Computed values

DFT-HSE06 run on Ga2Cs2As2O [No. 12] (remark: without LO-TO splitting) finished: top optical phonon = 649 cm⁻¹
r2SCAN+D3(BJ)-ATM run on Al4SiC4 [No. 186], under uniaxial strain of +2.25% in the [11-20] direction (remark: without LO-TO splitting) finished: top optical phonon = 924 cm⁻¹
PET-MAD-S 1.6 (machine-learned potential) run on InTi4GeC2 [No. 187] (remark: without LO-TO splitting) finished: top optical phonon = 607 cm⁻¹
HISS+SOC run on AlMgCu6 [No. 225] (remark: without LO-TO splitting) finished: top optical phonon = 311 cm⁻¹